Simulation summary

## reduced-density amorphous InGaZnO₄ (ρ = 5.53 g cm⁻³), Zn atom (bonded to 3 O and 1 H; to 4 O without the defect; 1.88 Å from the defect) at an O vacancy holding two H (charge 0; as two H on metals; the missing O was bonded to 2 In and 2 Zn; nearest metals In at 2.0 Å, Zn at 2.2 Å, In at 2.3 Å, Zn at 2.5 Å and Zn at 3.5 Å)
LAK on r²SCAN geometries results
remark: such values missed their lab check; a learned potential made the glass
⁶⁷Zn quadrupole coupling C_Q (eQV_zz/h): 34.3 MHz

## bare Cu(111), Si atom (bonded to 3 H and N) of intact adsorbed trisilylamine, coverage 1.14 per nm²
r²SCAN ΔSCF on r²SCAN+rVV10 geometries results
remark: not checked against measurements
Si 2p3/2 core-level shift (CLS) referenced to Si coordinated by 3 H and N in gas-phase SiH₃(NSi₂H₆), aligned to the vacuum level by adding the adsorbate-free surface's work function: -1.17 eV
initial-state part of the Si 2p3/2 shift (relative to Si bonded to 3 H and N in gaseous SiH3(NSi2H6), after adding the adsorbate-free surface's work function): 0.97 eV
final-state (screening) part of the Si 2p3/2 shift (relative to Si bonded to 3 H and N in gaseous SiH3(NSi2H6), after adding the adsorbate-free surface's work function): -2.14 eV

## methylated amorphous SiO2 (a model of SiOCH), with 2.8 Si-CH3 and 1.4 OH per nm², reaction [CH3O3S]* + Ru(tmm)(CO)3 → [CH3O3S]Ru(tmm)(CO)2* + CO (Ru(tmm)(CO)3 = tricarbonyl(trimethylenemethane)ruthenium) at a full inhibitor layer of methanesulfonic acid (bound by MeSO3H + OH* → CH3SO3* + H2O; 0.7 per nm²), 1.45 nm² cell, gas at 10 Pa
transition-state theory on HSE06-D3(BJ)//r²SCAN+rVV10 results
remark: not checked against measurements; an unconfirmed saddle; one patch of a glass that a learned potential made; the slab may have a lower form; with estimated vibrations
log10(r_net / s⁻¹) per site at 150 °C, competing reactions neglected: -17.9
log10(r_net / s⁻¹) per site at 250 °C, competing reactions neglected: -14.6
log10(r_net / s⁻¹) per site at 350 °C, competing reactions neglected: -12.3

## surface reaction CH₂CCHCH_ads → CHCHCCH_ads + H_ads on single-crystal Ru(10-15)
r²SCAN+rVV10//rev-vdW-DF2 results
remark: the same calculation in rev-vdW-DF2 missed its lab check
barrier height from the adsorbed reactant to the transition state: 0.54 eV